HSE gives PrNpO₄ [R3̄m] (remark: 4f levels left out) a calculated least direct gap of 2.48 eV.
r²SCAN predicts that LaY2Mg3Rh2Pt [Amm2] has a mean Bader basin volume (La) of 22.9 Å³, a mean Bader basin volume (Y) of 16.9 Å³, a mean Bader basin volume (Mg) of 7.4 Å³, a mean Bader basin volume (Rh) of 35.8 Å³ and a mean Bader basin volume (Pt) of 42.6 Å³.
r²SCAN gives La2ScRh4Sn3 [P-4m2] a permittivity at 633 nm (ε1) of 5.4 and a permittivity at 633 nm (ε2) of 17.
r²SCAN gives Ca₂Ag₃Au₄ [Fmmm] a unscreened plasma energy of free electrons of 4.74 eV, a least unscreened plasma energy over polarisations of 4.49 eV, a lowest plasmon of 8.54 eV, a plasmonic quality −ε1/ε2 at 633 nm of 1.1, a sunlight absorbed by an opaque piece of 31 % and a daylight through a 10 nm film of 39 %.